Calculated properties

| Crystal | System | Method | Remark | Soft-mode frequency along the a axis [cm-1] | Wavenumber of the soft transverse optical phonon polarised along b [cm-1] | c-axis soft-mode frequency [cm-1] | Δε_soft/ε_ion along a | Soft-mode fraction of the ionic dielectric constant along b | Soft-mode fraction of the ionic dielectric constant along c |
|---|---|---|---|---|---|---|---|---|---|
| Sr-site-substituted SrTiO3 in the perovskite structure (4 Ca per 8 f.u.) | epitaxial (001) film, in-plane biaxial strain of +1%, single quasirandom supercell in space group Pm, a ≤ b in pseudocubic notation | PBEsol | the same calculation in r2SCAN+rVV10 missed its lab check; the perovskite cell's tilts and polarity may come from its cation order; for one orientation of the dopants; the cell is polar, so this may be a frozen ferroelectric's response; r2SCAN+rVV10 missed a lab check of how strain shifts anatase's soft mode; omits the quantum motion that keeps real SrTiO3 non-polar | 179 | 66 | 100 | 0.12 | 0.53 | 0.31 |